{"compound": "luzonite AlGa3As4", "space_group": "#215", "system": "gold in an interstitial position, ordered alloy", "method": "r2SCAN meta-GGA", "nearest-neighbor Au-As distance (charge state -1) [Å]": 2.41}